{"compound": "dried amorphous SiO2, with strained, exposed Si and 1.4 free OH per nm²", "system": "C atom (bonded to 3 H and N; C-N 1.45 Å; one of 3 alike) of intact adsorbed Hf(NEtMe)4, coverage 0.69 per nm²", "method": "HSE06 ΔSCF on r2SCAN+rVV10 geometries", "remark": "its lab check passed, but had no case like this; one small patch, and a learned potential made the glass; the surface is metastable, as it has a lower form; at best metastable, as a reacted form is lower", "C 1s binding energy (referenced to the vacuum level of the adsorbate-free surface, calibrated to one measured line) [eV]": 291.13}
{"compound": "0.25 ML O(hcp)/Ru(0001)-(2×2)", "system": "C atom (bonded to H and 2 C, and to Ru of the surface; C-C 1.42 to 1.46 Å, C-surface Ru 2.36 Å) of intact adsorbed thiophene, coverage 0.99 × 10¹⁴ cm⁻²", "method": "PBEsol ΔSCF on r2SCAN+rVV10 geometries", "remark": "its lab check passed, but had no case like this; partly dissociated, with a bond stretched by over 18%; a bond of the surface opens", "C 1s binding energy (referenced to the Fermi level, calibrated to one measured line) [eV]": 284.54}